Q: What does BEEF-vdW on rev-vdW-DF2 geometries give for an ordered monolayer of the amine C18H39N (R-NH2 → RNH2*, R = octadecyl) on bare NiAl(110) (3.46 molecules per nm², 2 per cell) (remark: not checked against measurements)?
A: The reaction energy per molecule relative to the uncoated surface and gas-phase molecules (negative = favorable) is -1.69 eV and the φ (uncoated substrate) is 4.91 eV.

Q: What does HSE06 hybrid DFT give for the Bi_Si defect in α-quartz silicon(IV) oxide (space group P3_221, No. 154) (charge 0, spin 1/2, about C1 symmetry, nucleus: O with 1 Si at 1.62 Å and 1 Bi at 2.07 Å, 3.94 Å from the atom with the most spin)?
A: The ¹⁷O hyperfine coupling (Axx + Ayy + Azz)/3 is -85.3 MHz, the A_dip(¹⁷O) (A∥ = A_iso + 2A_dip) is -42.9 MHz, the e²qQ/h for ¹⁷O is -5.88 MHz, the EFG asymmetry parameter η is 0.79, the site spin magnetisation (Voronoi-cell integration) is 0.246 electrons and the spin-up minus spin-down s occupation in the atom's PAW sphere is 0.012 electrons.

Q: What does HSE06 on r²SCAN+rVV10 geometries give for calcium and tin co-doped zinc blende GaN, 16.7 at.% Ca and 16.7 at.% Sn on the cation sublattice (no applied stress, one SQS realization with cell contents Ga32Ca8Sn8N48) (remark: not checked against measurements)?
A: The ΔE_VBM with respect to the wurtzite phase (aligned at anion sites) is -0.16 eV and the CBO with respect to the wurtzite phase (anion-aligned, positive if higher than in wurtzite) is -0.03 eV.

Q: What does r2SCAN meta-GGA give for HfO2:(Al,P) in the polar Pca2₁ phase, on 3.12% and 3.12% of cation sites respectively (cell and ions relaxed to zero stress, single Hf30AlPO64 SQS cell, single-domain state, 1 along the long axis, 3 along P measured from the fluorite phase) (remark: not checked against measurements; a more distorted form of the stress-free polar phase is lower)?
A: The d33 piezoelectric coefficient is -1.5 pm/V, the d31 piezoelectric coefficient is -7.8 pm/V, the d32 piezoelectric coefficient is -2.1 pm/V, the d15 piezoelectric coefficient is -6.1 pm/V, the d24 piezoelectric coefficient is 8.2 pm/V and the thin-film piezoelectric coefficient d33,f along c, substrate-clamped is -3.99 pm/V.

Task: estimate the LDA on r²SCAN+rVV10 geometries result for a shorted capacitor of polar (Pca21) Hf0.5Zr0.5O2 (001) between N-ended TiN(111) electrodes (8 cation planes thick, ordered alloy, rock-salt TiN strained to fit the film, abrupt single-domain model, polarization counted from cubic fluorite, with 1 O removed for each outermost cation at its top interface, at the bottom electrode) (remark: the same calculation in r2SCAN+rVV10 missed its lab check; an electrode reconstructed; includes any change in the interface's bonding).
Answer: Φn(P away from electrode) − Φn(P toward electrode) -2.73 eV

Q: What does ωB97M-V/SMD//B3LYP-D4 give for the oxidation of the Ge-Sn bond in the GeSn cluster model Ge(OH)3-SnH3 by aqueous peracetic acid (3 more waters included explicitly, 1 mol dm⁻³ etchant, oxidation proceeds stepwise) (remark: this method missed its lab check)?
A: The relative Gibbs energy of the intermediate adduct (25 °C, separated reactants taken as zero) is 32.9 kJ mol⁻¹ and the ΔG(TS2) vs. separated reactants, Sn–O bond forming, Ge–Sn and O–O bonds breaking, 2 H transfers, T = 25 °C is 97.0 kJ mol⁻¹.

Q: What does PBE0-D3(BJ)//ωB97X-D3(BJ) give for the reactant complex for gas-phase oxidative addition of SiH2Cl2 to CoH(PF3)3 to give CoH2(SiHCl2)(PF3)3 (spin singlet) (remark: not checked against measurements)?
A: The relative enthalpy at 298 K (vs. separated reactants) is -60.0 kJ mol⁻¹.

Q: What does r2SCAN meta-GGA give for the N_O–N_O complex in bixbyite diindium trioxide (space group Ia-3, No. 206) (charge +1, C2 symmetry, atom: the other of the defect's two N, with 1 N, 3 In and 1 O as neighbours)?
A: The on-site force constant along the stiffest axis (all other atoms fixed) is 27.8 eV/Å², the on-site force constant along the intermediate principal axis (all other atoms fixed) is 9.82 eV/Å² and the on-site force constant along the softest direction (all other atoms fixed) is 9.60 eV/Å².

Task: estimate the r²SCAN molecular dynamics result for one impact of a neutral 25 eV Ar atom on aminated monoclinic HfO2(001), with 3.8 bridging NH2 and 3.8 bridging OH per nm², after adding 3.8 HF per nm² (incident at 0° to the surface normal, trajectory 0.12 Å from F (height 0.3 Å above the top) and 1.94 Å from Hf (depth 0.8 Å below the top), 0 K slab) (remark: the total energy wasn't well conserved; one trajectory, not a mean).
Answer: total kinetic energy of the atoms remaining at the end of the 397 fs trajectory 6.32 eV, change in potential energy ΔU at the end of the trajectory, t = 397 fs 7.39 eV and energy extracted by the damping forces emulating the rest of the solid over the whole 397 fs run 11.06 eV

Task: estimate the DD-PBE0 on HSE06 geometries result for the Zn_Al–H_i complex in wurtzite aluminium nitride (space group P6_3mc, No. 186) (charge -1, spin 1/2, about Cs symmetry, nucleus: Zn with 4 N at 2.01 to 2.04 Å, part of the defect, 2.37 Å from the atom with the most spin) (remark: this charge is never the stable one).
Answer: zinc-67 nuclear quadrupole coupling constant (NQCC) -3.34 MHz and site spin magnetisation (Voronoi-cell integration) 0.000 electrons

Task: estimate the r2SCAN meta-GGA result for F bound to the Hf vacancy in hexagonal HfB2 (hafnium diboride) (space group P6/mmm, No. 191) (remark: not checked against measurements).
Answer: log₁₀ cv for 50% F trapping at 100 °C (cv in vacancies per host atom) -42.6, log₁₀ cv for 50% F trapping at 400 °C (cv in vacancies per host atom) -24.3 and log₁₀ cv for 50% F trapping at 800 °C (cv in vacancies per host atom) -15.8

Task: estimate the r²SCAN+rVV10//rev-vdW-DF2 result for acac_ad + H2O_ad → Hacac_ad + OH_ad on the (100) surface of Rh (Hacac: acetylacetone (enol), acac: acetylacetonate) (remark: not checked against measurements).
Answer: energy change of the surface reaction, each species adsorbed on its own -0.41 eV